{"compound": "ordered Hf0.5Ti0.5Si", "space_group": "Pmc2_1", "system": "(010) surface plane, 15.3 Å thin film", "method": "GGA-PBE", "calculated band gap [eV]": 0.0}